Computed values

Task: estimate the OFR2 result for Ga3N2P (P31m).
Answer: calculated gap between the highest occupied and lowest unoccupied levels 0.176 eV

Q: What does HSE06 give for a neutral missing Y atom in AgYSrSTe2 (Cmcm) (supercell of 36 atoms)?
A: The calculated gap between the highest occupied and lowest unoccupied levels is 0.000 eV.

Q: What does AM05 give for I replacing Se (site 3 of 5) in Sn4Pb2SSe5 (P1) (1/10 substitution)?
A: The calculated gap between the highest occupied and lowest unoccupied levels is 0.000 eV.

Task: estimate the LDA result for InAl2N2P (Cm).
Answer: calculated gap between the highest occupied and lowest unoccupied levels 0.092 eV

Task: estimate the PBEsol result for Li substituting for Al in Mn2CoAl (F-43m) (1 in 8) (remark: doubtful: the moment doesn't fit the electron count, so bands are partly filled on this k-mesh).
Answer: calculated gap between the highest occupied and lowest unoccupied levels 0.000 eV

Q: What does r2SCAN give for Pd replacing Cu (site 1 of 2) in kesterite ZnCu2GeS4 (I-4) (1/8 substitution)?
A: The calculated gap between the highest occupied and lowest unoccupied levels is 0.000 eV.

Task: estimate the HSE06+D3(BJ) result for Br replacing Se (site 3 of 5) in Sn2Hf2S3Se5 (P3m1) (1/15 substitution).
Answer: calculated gap between the highest occupied and lowest unoccupied levels 0.000 eV

Q: What does PBEsol+D3(BJ) give for As replacing Ga in spinel Ga2ZnO4 (Fd-3m) (1/8 substitution)?
A: The calculated gap between the highest occupied and lowest unoccupied levels is 0.987 eV.

Task: estimate the r2SCAN result for Mn replacing Ge in ZnCu2GeTe4 (I-42m) (1/4 substitution) (remark: doubtful: the moment doesn't fit the electron count, so bands are partly filled on this k-mesh).
Answer: calculated gap between the highest occupied and lowest unoccupied levels 0.000 eV

Task: estimate the HSE06 result for Li replacing Mg in MnMg2O3 (C2/m) (1/8 substitution).
Answer: calculated gap between the highest occupied and lowest unoccupied levels 2.137 eV, total spin moment per cell 1 μB and highest spin moment of any atom 4.376 μB

Task: estimate the r²SCANh result for Pb replacing Ga in GaInSSe (C2/m) (1/6 substitution).
Answer: calculated gap between the highest occupied and lowest unoccupied levels 0.685 eV, total spin moment per cell 1 μB and highest spin moment of any atom 0.195 μB

Q: What does vdW-DF-cx give for SnHgAg2Se2Te2 (C2)?
A: The calculated gap between the highest occupied and lowest unoccupied levels is 0.029 eV.

Q: What does HSE06 give for a neutral As vacancy (site 1 of 3) in InGaAsSb (Pmm2) (24-atom cell)?
A: The calculated gap between the highest occupied and lowest unoccupied levels is 0.000 eV.

Task: estimate the DD-RSH-CAM result for a neutral missing Ga atom (site 2 of 6) in Al2Ga6N5P3 (Pm) (supercell of 32 atoms) (remark: doubtful).
Answer: calculated gap between the highest occupied and lowest unoccupied levels 0.000 eV and total spin moment per cell 1 μB

Q: What does HSE06 give for Ag substituting for Pd in L12 Pd3Sn (Pm-3m) (1 in 24)?
A: The calculated gap between the highest occupied and lowest unoccupied levels is 0.000 eV.

Q: What does r²SCAN+D3(BJ)-ATM give for Al replacing Zn (site 1 of 7) in Zn7MgO8 (R3m) (1/21 substitution)?
A: The calculated gap between the highest occupied and lowest unoccupied levels is 0.000 eV.

Task: estimate the HSE06 result for W replacing vanadium in VAgRb2Se4 (Fddd) (1/4 substitution).
Answer: calculated gap between the highest occupied and lowest unoccupied levels 1.429 eV, total spin moment per cell 1 μB and highest spin moment of any atom 1.089 μB

Task: estimate the BEEF-vdW result for a neutral missing In atom (site 3 of 7) in In7PAs4Sb2 (R3m) (supercell of 42 atoms).
Answer: calculated gap between the highest occupied and lowest unoccupied levels 0.000 eV

Q: What does optB88-vdW give for In3AlP2Sb2 (Fmm2)?
A: The calculated gap between the highest occupied and lowest unoccupied levels is 0.031 eV.

Task: estimate the PBEsol result for As replacing Ti in TiSn2O4 (P4_2/mbc) (1/4 substitution).
Answer: calculated gap between the highest occupied and lowest unoccupied levels 0.000 eV

Q: What does LDA give for Ir replacing Si in Bi2Si3O9 (P6_3/m) (1/6 substitution)?
A: The calculated gap between the highest occupied and lowest unoccupied levels is 0.427 eV.

Q: What does HSE06 give for Fe replacing Hf in cotunnite HfO2 (Pnma) (1/8 substitution)?
A: The calculated gap between the highest occupied and lowest unoccupied levels is 2.659 eV, the total spin moment per cell is 4 μB and the highest spin moment of any atom is 3.187 μB.

Task: estimate the PBEsol+SOC result for V substituting for Sb in Sb2Se2Te (R-3m) (1 in 14).
Answer: calculated gap between the highest occupied and lowest unoccupied levels 0.000 eV

Q: What does optB86b-vdW give for Zr replacing Hf (15-fold site) in Pd4TiHf2As4 (P1) (1/6 substitution)?
A: The calculated gap between the highest occupied and lowest unoccupied levels is 0.000 eV.

Task: estimate the HSE06+D3(BJ) result for a neutral Se antisite on the Ga site (site 4 of 4) in Ga4Se3S (C2/m) (supercell of 32 atoms).
Answer: calculated gap between the highest occupied and lowest unoccupied levels 0.878 eV, total spin moment per cell 1 μB and highest spin moment of any atom 0.394 μB

Task: estimate the DD-r²SCANH result for Rh replacing Zr in Zr2La2O7 pyrochlore (1/8 substitution).
Answer: calculated gap between the highest occupied and lowest unoccupied levels 2.850 eV, total spin moment per cell 1 μB and highest spin moment of any atom 0.722 μB

Q: What does mBEEF give for S substituting for O in K2H2MnOF5 (P21/m) (1 in 4) (remark: not the ground state)?
A: The calculated gap between the highest occupied and lowest unoccupied levels is 0.937 eV.

Q: What does HISS give for In replacing Si (site 1 of 2) in YLaSiO5 (Pc) (1/4 substitution)?
A: The calculated gap between the highest occupied and lowest unoccupied levels is 3.133 eV, the total spin moment per cell is 1 μB and the highest spin moment of any atom is 0.683 μB.

Task: estimate the SCAN+rVV10 result for In replacing Cd (site 2 of 2) in Hg2Cd3Se5 (Cm) (1/9 substitution).
Answer: calculated gap between the highest occupied and lowest unoccupied levels 0.000 eV

Q: What does HSE06 give for a neutral missing As atom (site 5 of 7) in AlGa5InAs7 (R3m) (supercell of 42 atoms)?
A: The calculated gap between the highest occupied and lowest unoccupied levels is 0.000 eV and the highest spin moment of any atom is 0.129 μB.

Task: estimate the HSE06 result for a neutral Cu vacancy in CaCuPtO4 (Imma) (28-atom cell).
Answer: calculated gap between the highest occupied and lowest unoccupied levels 0.895 eV, total spin moment per cell 1 μB and highest spin moment of any atom 0.742 μB

Task: estimate the AM05 result for Ir replacing Ge (site 3 of 3) in triclinic CaGe2O5 (1/8 substitution).
Answer: calculated gap between the highest occupied and lowest unoccupied levels 0.499 eV